Calculated properties

[DFT-r2SCAN] amorphous In-Ga oxide (In:Ga = 1:5), O atom (bonded to 3 Ga; 3.62 Å from the defect) at an O vacancy holding one H (charge -1; as H on metal; the missing O was bonded to 1 In and 2 Ga; nearest metals Ga at 1.7 Å, In at 1.9 Å, Ga at 2.1 Å, Ga at 3.1 Å and Ga at 3.6 Å) (remark: such values missed their lab check; a learned potential made the glass; metals trap two of the electrons, and in HSE06 such forms are almost never as stable as charge +1; the sign means little, as η is near 1): ¹⁷O quadrupolar coupling constant C_Q = -5.33 MHz, EFG tensor asymmetry = 0.94
[HSE06 on r2SCAN geometries] amorphous Ga-Zn mixed oxide with a molar Ga-to-Zn ratio of 5:1, O atom (bonded to 3 Ga; 2.69 Å from the defect) at an O vacancy holding two H (charge +2; as one H on metal and a hydroxyl; the missing O was bonded to 2 Ga and 1 Zn; nearest metals Ga at 1.8 Å, Ga at 2.1 Å, Zn at 2.5 Å, Ga at 2.9 Å and Ga at 3.1 Å) (remark: such values missed their lab check; a learned potential made the glass): ¹⁷O quadrupolar coupling constant C_Q = 6.50 MHz
[DFT-r2SCAN] amorphous In-Ga mixed oxide with a molar In-to-Ga ratio of 1:1, O atom (bonded to 1 In and 2 Ga; 3.65 Å from the defect) at interstitial H (charge +1; as a hydroxyl; nearest metals In at 2.5 Å, Ga at 2.5 Å, Ga at 2.7 Å, Ga at 3.1 Å and Ga at 3.1 Å) (remark: such values missed their lab check; a learned potential made the glass; includes a lasting rearrangement of the glass): ¹⁷O quadrupolar coupling constant C_Q = 5.62 MHz, EFG tensor asymmetry = 0.33
[LAK on r2SCAN geometries] amorphous In-Zn mixed oxide with a molar In-to-Zn ratio of 1:1, O atom (bonded to 2 In and 2 Zn at 1.95 to 2.34 Å), melt-quench model no. 5, without defects (remark: such values missed their lab check; a learned potential made the glass): ¹⁷O quadrupolar coupling constant C_Q = -3.20 MHz
[DFT-r2SCAN] amorphous In-Ga-Zn oxide (In:Ga:Zn = 5:1:3), O atom (bonded to 2 In and 2 Zn; 2.92 Å from the defect) at two interstitial H from a split H2 (charge 0; as one H on metal and a hydroxyl; the metals nearest to either H are Zn at 1.7 Å, Zn at 2.0 Å, In at 2.5 Å, In at 2.6 Å and In at 2.6 Å) (remark: such values missed their lab check; a learned potential made the glass): ¹⁷O quadrupolar coupling constant C_Q = 3.59 MHz, EFG tensor asymmetry = 0.21
[r2SCAN with semicore states] amorphous In-Ga mixed oxide with a molar In-to-Ga ratio of 2:1, O atom (bonded to 3 In and 1 Ga at 1.91 to 2.46 Å), melt-quench model no. 4, without defects (remark: such values missed their lab check; a learned potential made the glass; the sign means little, as η is near 1): ¹⁷O quadrupolar coupling constant C_Q = -2.27 MHz
[HSE06 on r2SCAN geometries] a-InGaZnO (In:Ga:Zn = 1:4:1), O atom (bonded to 3 Ga; 3.33 Å from the defect) at an O vacancy (charge +2; the missing O was bonded to 1 In and 2 Ga; nearest metals Ga at 2.6 Å, In at 2.6 Å, Ga at 2.8 Å, Ga at 3.0 Å and Ga at 3.2 Å) (remark: such values missed their lab check; a learned potential made the glass): ¹⁷O quadrupolar coupling constant C_Q = 4.40 MHz
[LAK on r2SCAN geometries] amorphous In-Zn mixed oxide with a molar In-to-Zn ratio of 2:1, O atom (bonded to 3 In at 2.09 to 2.12 Å), melt-quench model no. 7, without defects (remark: such values missed their lab check; a learned potential made the glass): ¹⁷O quadrupolar coupling constant C_Q = 5.32 MHz
[DFT-r2SCAN] Ga2O3 (amorphous), O atom (bonded to 3 Ga; to 4 Ga without the defect; 2.45 Å from the defect) at an O vacancy with one H 2.4 Å away (charge -1; as H on metal; the missing O was bonded to 4 Ga; the metals nearest to the vacant site are Ga at 1.2 Å, Ga at 1.5 Å, Ga at 3.2 Å, Ga at 3.4 Å and Ga at 3.4 Å) (remark: such values missed their lab check; a learned potential made the glass; metals trap two of the electrons): ¹⁷O quadrupolar coupling constant C_Q = 5.33 MHz, EFG tensor asymmetry = 0.38
[LAK on r2SCAN geometries] amorphous In-Ga mixed oxide with a molar In-to-Ga ratio of 1:2, O atom (bonded to 3 Ga at 1.84 to 1.96 Å), melt-quench model no. 6, without defects (remark: such values missed their lab check; a learned potential made the glass): ¹⁷O quadrupolar coupling constant C_Q = 5.66 MHz
[DFT-r2SCAN] a-InGaZnO (In:Ga:Zn = 3:2:1), O atom (bonded to 2 In and 1 Zn; to 2 In, 1 Ga and 1 Zn without the defect; 2.78 Å from the defect) at interstitial H (charge -1; as H on metal; nearest metals Ga at 1.7 Å, Zn at 1.7 Å, Ga at 2.4 Å, In at 2.9 Å and In at 2.9 Å) (remark: such values missed their lab check; a learned potential made the glass; usually not the lowest form at this charge): ¹⁷O quadrupolar coupling constant C_Q = 3.77 MHz, EFG tensor asymmetry = 0.26
[DFT-r2SCAN] amorphous In-Zn mixed oxide with a molar In-to-Zn ratio of 5:1, O atom (bonded to 1 In and 3 Zn; 3.23 Å from the defect) at an O vacancy (charge 0; the missing O was bonded to 1 In and 2 Zn; nearest metals Zn at 1.6 Å, Zn at 1.6 Å, In at 1.8 Å, In at 3.1 Å and In at 3.6 Å) (remark: such values missed their lab check; a learned potential made the glass): ¹⁷O quadrupolar coupling constant C_Q = 3.03 MHz, EFG tensor asymmetry = 0.33
[DFT-r2SCAN] amorphous In-Ga-Zn oxide (In:Ga:Zn = 3:1:1), O atom (bonded to 2 In, 1 Ga and 1 Zn; 2.62 Å from the defect) at interstitial H (charge -1; as H on metal; nearest metals Ga at 1.8 Å, In at 1.9 Å, Zn at 3.0 Å, In at 3.4 Å and In at 3.4 Å) (remark: such values missed their lab check; a learned potential made the glass; usually not the lowest form at this charge): ¹⁷O quadrupolar coupling constant C_Q = 2.11 MHz, EFG tensor asymmetry = 0.59
[LAK on r2SCAN geometries] amorphous Ga-Zn mixed oxide with a molar Ga-to-Zn ratio of 1:1, O atom (bonded to 2 Ga and 2 Zn; 3.47 Å from the defect) at an O vacancy holding two H (charge 0; as two H on metals; the missing O was bonded to 2 Ga and 1 Zn; nearest metals Ga at 1.8 Å, Ga at 1.9 Å, Zn at 2.4 Å, Zn at 2.6 Å and Ga at 3.4 Å) (remark: such values missed their lab check; a learned potential made the glass; includes a lasting rearrangement of the glass; the sign means little, as η is near 1): ¹⁷O quadrupolar coupling constant C_Q = -2.80 MHz
[DFT-r2SCAN] a-InGaZnO4 (cooling rate 3 K/ps), O atom (bonded to 3 In and 1 Zn; 2.83 Å from the defect) at an O vacancy (charge +2; the missing O was bonded to 2 In, 1 Ga and 1 Zn; nearest metals Zn at 2.3 Å, Ga at 2.3 Å, In at 2.4 Å, In at 2.4 Å and Zn at 3.7 Å) (remark: such values missed their lab check; a learned potential made the glass): ¹⁷O quadrupolar coupling constant C_Q = -1.87 MHz, EFG tensor asymmetry = 0.85
[DFT-r2SCAN] a-InGaZnO (In:Ga:Zn = 4:1:1), O atom (bonded to 3 In; 3.13 Å from the defect) at an O vacancy (charge +2; the missing O was bonded to 2 In and 1 Ga; nearest metals In at 2.3 Å, Ga at 2.6 Å, In at 2.8 Å, Zn at 3.0 Å and In at 3.8 Å) (remark: such values missed their lab check; a learned potential made the glass): ¹⁷O quadrupolar coupling constant C_Q = 4.09 MHz, EFG tensor asymmetry = 0.41
[LAK on r2SCAN geometries] amorphous In-Ga-Zn oxide (In:Ga:Zn = 1:3:6), O atom (bonded to 1 In and 3 Zn at 1.98 to 2.09 Å), defect-free, quenched sample 8 (remark: such values missed their lab check; a learned potential made the glass): ¹⁷O quadrupolar coupling constant C_Q = 1.16 MHz
[HSE06 on r2SCAN geometries] amorphous In-Zn mixed oxide with a molar In-to-Zn ratio of 1:2, O atom (bonded to 2 In and 2 Zn; 3.48 Å from the defect) at interstitial H (charge -1; as H on metal; nearest metals Zn at 1.7 Å, Zn at 2.0 Å, In at 2.0 Å, In at 2.8 Å and Zn at 3.3 Å) (remark: such values missed their lab check; a learned potential made the glass; it may ionize in a larger cell; usually not the lowest form at this charge): ¹⁷O quadrupolar coupling constant C_Q = 2.38 MHz
[HSE06 on r2SCAN geometries] a-InGaZnO (In:Ga:Zn = 3:1:2), O atom (bonded to 3 In and 1 Ga; 3.87 Å from the defect) at an O vacancy holding one H (charge +1; as H on metal; the missing O was bonded to 1 In and 2 Zn; nearest metals Zn at 1.9 Å, Zn at 2.0 Å, In at 2.1 Å, In at 3.3 Å and Ga at 3.4 Å) (remark: such values missed their lab check; a learned potential made the glass): ¹⁷O quadrupolar coupling constant C_Q = -2.70 MHz
[HSE06 on r2SCAN geometries] amorphous In-Ga oxide (In:Ga = 3:1), O atom (bonded to 4 In; 2.64 Å from the defect) at an O vacancy holding one H (charge +1; as H on metal; the missing O was bonded to 4 In; nearest metals In at 2.0 Å, In at 2.2 Å, In at 2.4 Å, In at 2.6 Å and In at 3.3 Å) (remark: such values missed their lab check; a learned potential made the glass): ¹⁷O quadrupolar coupling constant C_Q = 1.38 MHz
[HSE06 on r2SCAN geometries] amorphous Ga-Zn mixed oxide with a molar Ga-to-Zn ratio of 1:5, O atom (neighbours Ga at 1.84 Å (which has 4 O), Zn at 1.91 Å (4 O), Zn at 2.02 Å (4 O); 3.53 Å from the defect) at an O vacancy holding one H (charge -1; as H on metal; the missing O was bonded to 4 Zn; nearest metals Zn at 1.6 Å, Zn at 1.8 Å, Zn at 1.8 Å, Zn at 2.5 Å and Zn at 3.4 Å) (remark: such values missed their lab check; a learned potential made the glass; metals trap two of the electrons, and in HSE06 such forms are almost never as stable as charge +1): ¹⁷O quadrupolar coupling constant C_Q = -3.17 MHz, EFG tensor asymmetry = 0.80
[LAK on r2SCAN geometries] In2O3 (amorphous), O atom (bonded to 4 In at 2.14 to 2.32 Å), melt-quench model no. 7, without defects (remark: such values missed their lab check; a learned potential made the glass): ¹⁷O quadrupolar coupling constant C_Q = 2.25 MHz
[LAK on r2SCAN geometries] amorphous In-Ga-Zn oxide (In:Ga:Zn = 2:1:2), O atom (bonded to 1 Ga and 3 Zn; 3.40 Å from the defect) at an O vacancy holding one H (charge -1; as H on metal; the missing O was bonded to 2 In and 2 Zn; nearest metals In at 2.0 Å, Zn at 2.0 Å, In at 2.1 Å, Zn at 2.3 Å and Ga at 3.4 Å) (remark: such values missed their lab check; a learned potential made the glass; it may ionize in a larger cell; metals trap two of the electrons, and in HSE06 such forms are almost never as stable as charge +1): ¹⁷O quadrupolar coupling constant C_Q = -1.46 MHz
[DFT-r2SCAN] amorphous In-Zn mixed oxide with a molar In-to-Zn ratio of 1:5, O atom (bonded to 1 In and 3 Zn; 3.92 Å from the defect) at an O vacancy (charge 0; the missing O was bonded to 1 In and 3 Zn; nearest metals Zn at 1.7 Å, Zn at 1.9 Å, Zn at 2.0 Å, In at 2.6 Å and Zn at 3.1 Å) (remark: such values missed their lab check; a learned potential made the glass; it may ionize in a larger cell): ¹⁷O quadrupolar coupling constant C_Q = -2.18 MHz, EFG tensor asymmetry = 0.33
[DFT-r2SCAN] amorphous In-Zn mixed oxide with a molar In-to-Zn ratio of 1:3, O atom (bonded to 4 Zn; 3.17 Å from the defect) at an O vacancy holding one H (charge -1; as H on metal; the missing O was bonded to 3 In and 1 Zn; nearest metals Zn at 1.8 Å, In at 1.9 Å, Zn at 2.0 Å, In at 2.8 Å and In at 3.7 Å) (remark: such values missed their lab check; a learned potential made the glass; it may ionize in a larger cell; metals trap two of the electrons, and in HSE06 such forms are almost never as stable as charge +1; includes a lasting rearrangement of the glass): ¹⁷O quadrupolar coupling constant C_Q = 1.82 MHz, EFG tensor asymmetry = 0.43
[LAK on r2SCAN geometries] a-InGaZnO (In:Ga:Zn = 4:2:3), O atom (bonded to 2 In and 1 Zn; 3.86 Å from the defect) at an O vacancy (charge 0; the missing O was bonded to 1 In, 1 Ga and 2 Zn; nearest metals Ga at 1.5 Å, Zn at 1.7 Å, Zn at 2.1 Å, In at 2.4 Å and Zn at 3.4 Å) (remark: such values missed their lab check; a learned potential made the glass): ¹⁷O quadrupolar coupling constant C_Q = 5.42 MHz
[LAK on r2SCAN geometries] a-InGaZnO (In:Ga:Zn = 2:3:1), O atom (bonded to 1 Ga and 1 Zn; to 2 Ga and 1 Zn without the defect; 1.50 Å from the defect) at interstitial H (charge -1; as a hydroxyl; nearest metals In at 2.3 Å, Ga at 2.5 Å, Ga at 2.6 Å, Ga at 2.7 Å and Zn at 3.0 Å) (remark: such values missed their lab check; a learned potential made the glass; metals trap two of the electrons, and in HSE06 such forms are almost never as stable as charge +1; includes a lasting rearrangement of the glass; the sign means little, as η is near 1): ¹⁷O quadrupolar coupling constant C_Q = -2.95 MHz
[LAK on r2SCAN geometries] a-InGaZnO (In:Ga:Zn = 2:1:3), O atom (bonded to 2 In, 1 Ga and 1 Zn at 1.84 to 2.30 Å), melt-quench model no. 7, without defects (remark: such values missed their lab check; a learned potential made the glass): ¹⁷O quadrupolar coupling constant C_Q = 1.92 MHz
[HSE06 on r2SCAN geometries] amorphous Ga-Zn mixed oxide with a molar Ga-to-Zn ratio of 1:2, O atom (bonded to 4 Zn; 3.85 Å from the defect) at an O vacancy (charge 0; the missing O was bonded to 2 Ga and 2 Zn; nearest metals Ga at 1.5 Å, Zn at 1.5 Å, Ga at 1.9 Å, Zn at 2.9 Å and Ga at 3.5 Å) (remark: such values missed their lab check; a learned potential made the glass; the sign means little, as η is near 1): ¹⁷O quadrupolar coupling constant C_Q = 1.37 MHz